DFT-PBEsol predicts that polar orthorhombic (Pca21) ZrO2 with Sr on 3.12% of the cation sites and compensating vacancies on 1.56% of the O sites ((001) film at 0% biaxial strain, one quasi-random Zr31SrO63 cell, uniform polarization reversal with oxygen crossing the cation planes, through Pbcm) (remark: not checked against measurements) has a transition-state energy for polarization switching, relative to the initial polar state of 135.1 meV per formula unit, an energy of the switched state referenced to the as-built state, dopants staying on the same sites of -0.1 meV per formula unit and a half the switched polarization along c of 64.6 μC/cm2.
r2SCAN+rVV10 predicts that Ca-doped polar orthorhombic Hf0.5Zr0.5O2 (Pca2₁) with Ca on 3.12% of cation sites and charge-compensating vacancies on 1.56% of O sites ((111)-oriented film at -2% epitaxial strain, biaxial, one Zr16Hf15CaO63 special quasirandom structure, uniform switching through the t-phase) (remark: not checked against measurements; the tetragonal structure is distorted) has a transition-state energy for polarization switching, relative to the initial polar state of 48.9 meV per formula unit, an energy of the switched state referenced to the as-built state, dopants staying on the same sites of 24.8 meV per formula unit, a half the switched polarization along c of 52.0 μC/cm2 and a spontaneous polarization along the film normal of 31.0 μC/cm2.
DFT (r2SCAN) predicts that the polar Pca2₁ phase of HfO2 with 12.5 cat.% Al and compensating vacancies on 3.12% of O sites, the Al filling adjacent cation planes perpendicular to b in turn (zero stress, Hf28Al4O62 supercell, lowest-energy unconstrained polarization switching path found for 32 formula units) (remark: not checked against measurements) has a transition-state energy for polarization switching, relative to the initial polar state of 20.8 meV per formula unit.
HSE06 on r2SCAN+rVV10 geometries gives the polar Pca2₁ phase of Hf0.5Zr0.5O2 with 12.5 cat.% In and 12.5 cat.% Nb (fully relaxed at zero stress, one Hf12Zr12In4Nb4O64 special quasirandom structure, uniform switching path that exchanges the polar and spacer layers) (remark: not checked against measurements; may be too low, as this method's own top may lie elsewhere; another path to the same state is lower) a transition-state energy for polarization switching, relative to the initial polar state of 17.1 meV per formula unit.
DFT (r2SCAN) predicts that Sr-doped polar orthorhombic HfO2 (Pca2₁) with Sr on 3.12% of cation sites and charge-compensating vacancies on 1.56% of O sites ((111) film with εxx = εyy = 0% in the film plane, one Hf31SrO63 SQS supercell, homogeneous reversal via space group Pbcm, O atoms traversing the cation planes) (remark: not checked against measurements) has a transition-state energy for polarization switching, relative to the initial polar state of 173.0 meV per formula unit, an energy of the switched state referenced to the as-built state, dopants staying on the same sites of -0.1 meV per formula unit and a half the switched polarization along c of 67.1 μC/cm2.
DFT (LDA) gives wurtzite Al0.67Sc0.33N alloyed with La at 8.33% of the cation sites ((0001) film, εxx = εyy = -2%, single SQS cell (Al28Sc16La4N48), lowest unconstrained switching pathway found, 48 f.u. switched) (remark: not checked against measurements) a transition-state energy for polarization switching, relative to the initial polar state of 61.9 meV per formula unit.
HSE06 on r2SCAN+rVV10 geometries gives polar orthorhombic (Pca21) HfO2 with Zr on 75% of the cation sites, with the dopants filling adjacent cation planes in turn, normal to the polar phase's b axis (stress-free, Zr24Hf8O64 cell, uniform polarization reversal through the tetragonal structure) (remark: not checked against measurements) a transition-state energy for polarization switching, relative to the initial polar state of 49.9 meV per formula unit.
DFT-PBEsol gives the polar o-phase of HfO2 (Pca2₁) ((001) film, -1% biaxial strain, homogeneous switching via Pbcm with O crossing the cation planes) (remark: not checked against measurements) a transition-state energy for polarization switching, relative to the initial polar state of 172.0 meV per formula unit and a half the switched polarization along c of 67.2 μC/cm2.
HSE06 on r2SCAN+rVV10 geometries predicts that Ba-doped polar orthorhombic HfO2 (Pca2₁) with Ba on 3.12% of cation sites and charge-compensating vacancies on 1.56% of O sites ((001)-oriented film at 0% epitaxial strain, biaxial, one Hf31BaO63 special quasirandom structure, uniform switching through the t-phase) (remark: not checked against measurements; the tetragonal structure is distorted) has a transition-state energy for polarization switching, relative to the initial polar state of 70.5 meV per formula unit.
DFT (r2SCAN) predicts that Mg-doped polar orthorhombic Hf0.5Zr0.5O2 (Pca2₁) with Mg on 3.12% of cation sites and charge-compensating vacancies on 1.56% of O sites ((001) film, εxx = εyy = -3%, single SQS cell (Zr16Hf15MgO63), lowest unconstrained switching pathway found, 32 f.u. switched) (remark: not checked against measurements; the path passes a structure below both polar states) has a transition-state energy for polarization switching, relative to the initial polar state of 26.5 meV per formula unit.
DFT (LDA) gives polar orthorhombic (Pca21) ZrO2 with Ce on 12.5% of the cation sites, with the dopants filling adjacent cation planes in turn, normal to the polar phase's b axis (stress-free, Zr28Ce4O64 cell, uniform polarization reversal with oxygen crossing the cation planes, through Pbcm) (remark: not checked against measurements) a transition-state energy for polarization switching, relative to the initial polar state of 134.7 meV per formula unit, an energy of the switched state referenced to the as-built state, dopants staying on the same sites of -0.3 meV per formula unit and a half the switched polarization along c of 73.6 μC/cm2.
DFT (LDA) gives the polar Pca2₁ phase of Hf0.5Zr0.5O2 with 12.5 cat.% Sc and 12.5 cat.% Ta (fully relaxed at zero stress, one Hf12Zr12Sc4Ta4O64 special quasirandom structure, uniform switching path that exchanges the polar and spacer layers) (remark: not checked against measurements; another path to the same state is lower) a transition-state energy for polarization switching, relative to the initial polar state of 121.1 meV per formula unit.
DFT (LDA) predicts that Ba-doped polar orthorhombic ZrO2 (Pca2₁) with Ba on 3.12% of cation sites and charge-compensating vacancies on 1.56% of O sites ((111) film with εxx = εyy = +3% in the film plane, one Zr31BaO63 SQS supercell, homogeneous reversal via space group Pbcm, O atoms traversing the cation planes) (remark: not checked against measurements) has a transition-state energy for polarization switching, relative to the initial polar state of 151.6 meV per formula unit, an energy of the switched state referenced to the as-built state, dopants staying on the same sites of 1.9 meV per formula unit and a half the switched polarization along c of 71.4 μC/cm2.
HSE06 on r2SCAN+rVV10 geometries predicts that wurtzite-type AlN with scandium on 25% of the cation sites, filling adjoining basal planes sequentially (zero stress, Al36Sc12N48 supercell, lowest-energy unconstrained polarization switching path found for 48 formula units) (remark: not checked against measurements) has a transition-state energy for polarization switching, relative to the initial polar state of 63.7 meV per formula unit.
r2SCAN+rVV10 gives polar orthorhombic (Pca21) ZrO2 with Si on 6.25% of the cation sites ((111) film at +1% biaxial strain, one quasi-random Zr30Si2O64 cell, uniform polarization reversal with the polar and spacer layers swapping roles) (remark: not checked against measurements; the polar phase is strongly distorted) a transition-state energy for polarization switching, relative to the initial polar state of 20.6 meV per formula unit, an energy of the switched state referenced to the as-built state, dopants staying on the same sites of 0.0 meV per formula unit, a half the switched polarization along c of 38.2 μC/cm2 and a spontaneous polarization along the film normal of 22.0 μC/cm2.
r2SCAN+rVV10 gives the wurtzite polymorph of ZnO (uniform switching path through layered-hexagonal, (0001) film, ε_biax = -1%) (remark: not checked against measurements) a transition-state energy for polarization switching, relative to the initial polar state of 313.3 meV per formula unit.
DFT (LDA) predicts that wurtzite GaN with Mg on 8.33% of the cation sites and Zr on 8.33% of the cation sites (stress-free, one quasi-random Ga40Mg4Zr4N48 cell, lowest unconstrained path found for polarization reversal in 48 formula units) (remark: not checked against measurements) has a transition-state energy for polarization switching, relative to the initial polar state of 102.6 meV per formula unit.
DFT (r2SCAN) predicts that wurtzite GaN alloyed with Lu at 16.7% of the cation sites (zero stress, one Ga40Lu8N48 SQS supercell, best unconstrained minimum-energy path found for switching 48 f.u.) (remark: not checked against measurements) has a transition-state energy for polarization switching, relative to the initial polar state of 94.3 meV per formula unit.
DFT (r2SCAN) gives HfO2 (polar orthorhombic, No. 29) doped with Y on 12.5% of cation sites and F on 6.25% of anion sites (zero stress, one Hf28Y4O60F4 SQS supercell, best unconstrained minimum-energy path found for switching 32 f.u.) (remark: not checked against measurements) a transition-state energy for polarization switching, relative to the initial polar state of 61.5 meV per formula unit.
r2SCAN+rVV10 predicts that Y-doped polar orthorhombic Hf0.5Zr0.5O2 (Pca2₁) with Y on 6.25% of cation sites and charge-compensating vacancies on 1.56% of O sites ((001) film, εxx = εyy = 0%, single SQS cell (Hf15Zr15Y2O63), lowest unconstrained switching pathway found, 32 f.u. switched) (remark: not checked against measurements; the path passes a structure below both polar states) has a transition-state energy for polarization switching, relative to the initial polar state of 34.1 meV per formula unit.
r2SCAN+rVV10 gives wurtzite GaN with Yb on 33.3% of the cation sites (stress-free, one quasi-random Ga32Yb16N48 cell, uniform polarization reversal through the layered hexagonal structure) (remark: not checked against measurements) a transition-state energy for polarization switching, relative to the initial polar state of 238.7 meV per formula unit, an energy of the switched state referenced to the as-built state, dopants staying on the same sites of 1.3 meV per formula unit and a half the switched polarization along c of 109.4 μC/cm2.
DFT-PBEsol predicts that Cd-doped polar orthorhombic HfO2 (Pca2₁) with Cd on 6.25% of cation sites and charge-compensating vacancies on 3.12% of O sites (zero stress, one Hf30Cd2O62 SQS supercell, coherent switching path through the t-phase) (remark: not checked against measurements; the tetragonal structure is distorted) has a transition-state energy for polarization switching, relative to the initial polar state of 55.5 meV per formula unit, an energy of the switched state referenced to the as-built state, dopants staying on the same sites of 28.4 meV per formula unit and a half the switched polarization along c of 46.4 μC/cm2.
HSE06 on r2SCAN+rVV10 geometries gives polar orthorhombic (Pca21) HfO2 with Ti on 9.38% of the cation sites (stress-free, one quasi-random Hf29Ti3O64 cell, uniform polarization reversal through the tetragonal structure) (remark: not checked against measurements; the tetragonal structure is distorted) a transition-state energy for polarization switching, relative to the initial polar state of 57.8 meV per formula unit.
DFT-PBEsol gives wurtzite GaN alloyed with Gd at 8.33% of the cation sites ((0001) film, εxx = εyy = +1%, single SQS cell (Ga44Gd4N48), lowest unconstrained switching pathway found, 48 f.u. switched) (remark: not checked against measurements) a transition-state energy for polarization switching, relative to the initial polar state of 89.6 meV per formula unit.